At the harmonic transition-state theory on optB88-vdW//rev-vdW-DF2 level, the reaction Cu(dmap)2* → Cu(CH3N(CH2)CH2CH(CH3)O)(dmap)* + H* on Al/Cu-terminated θ-CuAl2(101) (dmap: 1-dimethylamino-2-propoxide) (remark: the same calculation in rev-vdW-DF2 missed its lab check on barriers; a bond is so stretched that an adsorbate may be little more than its pieces; it probably has a faster way to split) shows a log10 of the forward rate constant in s⁻¹ (200 °C) of -8.4, a log10 of the forward rate constant in s⁻¹ (300 °C) of -4.9 and a log10 of the forward rate constant in s⁻¹ (400 °C) of -2.3.

According to PBEsol ΔSCF on r2SCAN geometries, the (Cd_Ga–Va_N) defect complex in alpha-gallium(III) nitride (charge +2, atom: N with 3 Ga at 1.89 to 1.93 Å and 1 Cd at 2.14 Å, 2.1 Å from the defect) (remark: such values missed their lab check) has a core-level N 1s binding-energy shift (relative to the perfect crystal) of 0.22 eV.

According to HSE06 hybrid DFT, the Ir_i defect in monoclinic hafnium dioxide (P2_1/c, No. 14) (charge 0, spin 1/2, about C1 symmetry, nucleus: O with 3 Hf at 2.13 to 2.22 Å and 1 Ir at 2.15 Å, 2.15 Å from the atom with the most spin) (remark: this charge is never the stable one) has a net p spin on the atom (in its PAW sphere) of 0.105 electrons.

At the ωB97M-V/SMD//B3LYP-D4 level, the aqueous cleavage of the Ge-H bond of GeH3-H by water (helped by NH3) (3 further explicit waters, etchant at 1 mol/L, direct path with no adduct) (remark: this method missed its lab check) shows a Gibbs energy of the reactant complex relative to the separated reactants (25 °C) of 28.0 kJ/mol, a Gibbs energy of the transition state relative to the separated reactants (Ge-O forms, Ge-H breaks and H transfer, 25 °C) of 151.0 kJ/mol and a Gibbs energy of the product complex relative to the separated reactants (25 °C) of 23.4 kJ/mol.

At the r2SCAN+rVV10//rev-vdW-DF2 level, SiCl4 on Ni-terminated δ-Ni2Si(100) (b < a < c setting) with 2.9 PF3 nm⁻² preadsorbed (1.05 nm² cell) (remark: the same calculation in rev-vdW-DF2 missed its lab check on clean surfaces) shows an adsorption energy (negative if bound) of -0.77 eV and a change in adsorption energy from the clean surface (positive if weaker) of 0.38 eV.

According to RPBE//r2SCAN+rVV10, the etch step (*Si)2SiBr2 + HBr(g) → (*Si)SiBr3 + *SiH (HBr breaking the Si-Si back bond; once the site has reacted with 1 Br2) on Si(100)-(2×1), with one Br on each dimer atom (1.18 nm² cell) (remark: not checked against measurements; includes the strain of a crowded layer; one ligand starts as a bridge to another atom; other bonds change too) has a reaction energy (from the separated reactants to the product) of 1.23 eV and a reaction energy (from the separated reactants to the product, at the best site found) of 0.53 eV.

According to LAK on r2SCAN geometries, an In atom (bonded to 6 O; 3.93 Å from the defect) at an O vacancy holding one H (charge -1; as H on metal; the missing O was bonded to 2 Ga and 1 Zn; nearest metals Ga at 1.5 Å, Ga at 1.5 Å, Zn at 2.1 Å, Zn at 3.5 Å and Zn at 3.6 Å) in amorphous In-Ga-Zn oxide (In:Ga:Zn = 1:4:1) (remark: such values missed their lab check, which had only other elements; a learned potential made the glass; metals trap two of the electrons, and in HSE06 such forms are almost never as stable as charge +1; the sign means little, as η is near 1) has a quadrupole coupling C_Q of ¹¹⁵In of -190 MHz.

At the HSE06-D3(BJ)//r2SCAN+rVV10 level, the reaction Ga(HCOO)3* → Ga vacancy + Ga(HCOO)3(g) at a top Ga atom (originally bonded to 5 F) on amorphous form of GaF3 (1.39 nm² cell) (remark: not checked against measurements; one site of one small amorphous model) shows a desorption energy of the etch product of 2.79 eV.

At the binary-encounter-Bethe (BEB) theory on G0W0 levels//ωB97X-D3(BJ) level, gaseous SnMe3(NCO) (name: (isocyanato)trimethyltin) (remark: not checked against measurements) shows an electron energy at the peak of the ionization cross section of 74 eV.

At the DFT (PBEsol) level, niobium diffusion along the Σ=13 (431)[-111] symmetric tilt boundary of body-centred cubic Mo (remark: the same calculation in r2SCAN missed its lab check) shows a migration barrier of the pair of substitutional Nb and a vacancy on Mo sites (along [-111]) of 1.56 eV, a migration barrier of the pair of substitutional Nb and a vacancy on Mo sites (along [2-57]) of 1.82 eV, a migration barrier of the Nb interstitial or interstitialcy (along [-111]) of 1.60 eV and a migration barrier of the Nb interstitial or interstitialcy (along [2-57]) of 1.60 eV.

According to r2SCAN meta-GGA, an In atom (bonded to 5 O; 2.92 Å from the defect) at an O vacancy with one H 3.8 Å away (charge -1; as H on metal; the missing O was bonded to 3 In; the metals nearest to the vacant site are In at 1.8 Å, In at 1.9 Å, In at 2.2 Å, In at 3.5 Å and In at 3.5 Å) in amorphous-phase In2O3 (remark: not checked against measurements; a learned potential made the glass; it may ionize in a larger cell; metals trap two of the electrons, and in HSE06 such forms are almost never as stable as charge +1; without the cell's charged background, about 0.2 eV higher per unit of positive charge; with the core hole its sign may differ) has an initial-state In 1s binding-energy shift (relative to its element's mean in the defect-free film) of 0.14 eV and an initial-state In 1s binding-energy shift (relative to the same atom without the defect) of 0.06 eV.

At the DFT (PBEsol) level, Re-doped Σ3 (111)[1-10] symmetric tilt grain boundary of fcc Cu (one solute atom per 0.66 nm²) (remark: only its sign in r2SCAN was checked against measurements) shows a Rice-Wang change in the work of separation per solute atom (negative if embrittling) (solute at its most stable site on either fracture surface) of 0.10 eV.

According to BEEF-vdW + harmonic transition-state theory on rescaled rev-vdW-DF2 geometries and vibrations, migration of the B atom deeper into Ru at its (10-10) surface (1.4 B atoms/nm², from its most stable site on the surface to that up to 2.15 Å deep) (remark: not checked against measurements) has a log10 of the rate constant in s⁻¹ (200 °C) of -1.7, a log10 of the rate constant in s⁻¹ (300 °C) of 0.9 and a log10 of the rate constant in s⁻¹ (400 °C) of 2.6.

At the ωB97M-V/SMD//B3LYP-D4 level, the forward reaction of the aqueous equilibrium HF + [SiF3(SiH2BH3)]⁻ ⇌ SiF4 + [SiH3(BH3)]⁻ (undissociated molecules at 1 mol/L in pure water, no explicit solvent) (remark: checked against only a few measurements; the continuum hydrates HF too weakly; continuum solvation is poor at so high a charge) shows a Gibbs energy of reaction at 25 °C of -105.6 kJ/mol and an electronic energy of reaction of -96.4 kJ/mol.

At the HSE06 hybrid DFT level, C on Si's site with added H near the interface of SiO2 on Si0.75Ge0.25(001) strained to Si (3.5 Å into the Si0.75Ge0.25 from interface 1) (remark: one site in one model) shows a net spin moment (charge state +1) of 0.00 μB.

According to ωB97M-V with measured sublimation enthalpies, the reaction Rh(acac)(cod)(g) + 22 HCOOH(g) → Rh(s) + 35 CO(g) + 41/2 H2(g) + 11 H2O(g) (acac: acetylacetonate, cod: 1,5-cyclooctadiene) (remark: this method missed its lab check) has a reaction enthalpy at 298 K of 23.09 eV.

According to LAK on r2SCAN geometries, an O atom (bonded to 2 In and 3 Zn; 3.29 Å from the defect) at interstitial H (charge -1; as H on metal; nearest metals In at 1.9 Å, In at 2.0 Å, Zn at 2.8 Å, In at 2.9 Å and Zn at 3.1 Å) in a-In-Zn-O (cation ratio In:Zn = 1:2) (remark: such values missed their lab check; a learned potential made the glass; usually not the lowest form at this charge) has a quadrupole coupling C_Q of ¹⁷O of -2.82 MHz.

At the r2SCAN meta-GGA level, O at a vacancy of Al near Al on Zr's site in ZrAl (Cmcm, No. 63) (remark: may depend on the cell's size) shows a distance from the O defect atom to the nearest Al site of the perfect lattice of 1.12 Å.

At the PBEsol ΔSCF on HSE06 geometries level, a Ge atom (bonded to 1 Si at 2.40 Å and 2 Ge at 2.44 to 2.58 Å; 2.1 Å from the defect's centre; 6.4 Å into the Si0.5Ge0.5 from the interface) at a Si vacancy (charge 0; 4.9 Å into the Si0.5Ge0.5 from the interface) in a stack of pseudomorphic Si0.5Ge0.5 on Si(001) (remark: atoms' shifts narrowly missed their lab check; one small model of the interface) shows a core-level Ge 2p binding-energy shift (relative to the same atom without the defect) of -0.20 eV, an initial-state part of the Ge 2p shift (relative to the same atom without the defect) of 0.04 eV and a final-state (screening) part of the Ge 2p shift (relative to the same atom without the defect) of -0.24 eV.

According to r2SCAN with a full core hole, an O atom (neighbours In at 2.09 Å (which has 6 O), In at 2.19 Å (6 O), In at 2.20 Å (6 O), In at 2.30 Å (5 O); 2.88 Å from the defect) at an O vacancy (charge +2; the missing O was bonded to 4 In; nearest metals In at 1.8 Å, In at 2.3 Å, In at 2.5 Å, In at 2.8 Å and Ga at 3.5 Å) in a-In-Ga-O (cation ratio In:Ga = 2:1) (1 eV broadening, energy scale calibrated to ZnO's measured peak) (remark: not checked against measurements; a learned potential made the glass; includes a lasting rearrangement of the glass) has a peak cross-section of the O K-edge absorption (1st of 3 peaks) of 1.08 Mb, a peak cross-section of the O K-edge absorption (2nd of 3 peaks) of 0.94 Mb and a peak cross-section of the O K-edge absorption (3rd of 3 peaks) of 0.41 Mb.

At the LAK on r2SCAN geometries level, an O atom (bonded to 3 In and 1 Zn; to 4 In without the defect; 3.82 Å from the defect) at an O vacancy holding two H (charge +2; as one H on metal and a hydroxyl; the missing O was bonded to 3 In; nearest metals In at 1.9 Å, In at 2.3 Å, In at 2.7 Å, Zn at 3.3 Å and Zn at 3.4 Å) in a-In-Zn-O (cation ratio In:Zn = 1:1) (remark: such values missed their lab check; a learned potential made the glass; includes a lasting rearrangement of the glass) shows a quadrupole coupling C_Q of ¹⁷O of 4.95 MHz.

According to optB86b-vdW on r2SCAN geometries, vanadium at the zirconium position in zirconium diboride (P6/mmm, No. 191) (rich limits set by the pure elements or spontaneous vacancies, ignoring other compounds) (remark: not checked against measurements; may not be converged with the cell's size) has a solution energy (Zr-rich, V from bulk V) of 1.89 eV and a solution energy (B-rich, V from bulk V) of -1.27 eV.

At the harmonic transition-state theory on r2SCAN+rVV10//rev-vdW-DF2 level, the reaction AlH3(N(CH3)3)* → AlH2(N(CH3)3)* + H* on Al/Ir-terminated IrAl(110) precovered with 9.8 F per nm² (1.02 nm² cell) (remark: the same calculation in rev-vdW-DF2 missed its lab check on clean surfaces' barriers; the layer has a lower arrangement that the search missed; the surface itself rearranges; counts from the reactant's rearranged layer; the top may be too high, as its layer is in a higher form than the reactant's; the search may have missed a lower arrangement of the layer; may include a further rebuilding of the surface; may be too fast, as any rise to the separated fragments isn't counted) shows a log10 of the reaction probability per collision from the gas (300 °C, if the layer doesn't block it) of 0.0.

At the transition-state theory on RPBE//r2SCAN+rVV10 level, the reaction OH* + phenol → OPh* + H2O (surface group's replacement) on α-cristobalite SiO2(101) with 4.9 single silanols per nm² (1.63 nm² cell) (remark: not checked against measurements) shows a log10 of the rate of crossing the barrier in s⁻¹ (from the gas at 1 Torr, per free site, 100 °C) of -22.2, a log10 of the rate of crossing the barrier in s⁻¹ (from the gas at 1 Torr, per free site, 200 °C) of -17.5, a log10 of the rate of crossing the barrier in s⁻¹ (from the gas at 1 Torr, per free site, 300 °C) of -14.4, a log10 of the rate of crossing the barrier in s⁻¹ (from the gas at 1 Torr, per free site, 400 °C) of -12.3, a log10 of the rate constant of crossing the barrier in s⁻¹ (from the adsorbed state, 100 °C) of -11.9 and a log10 of the rate constant of crossing the barrier in s⁻¹ (from the adsorbed state, 200 °C) of -6.8.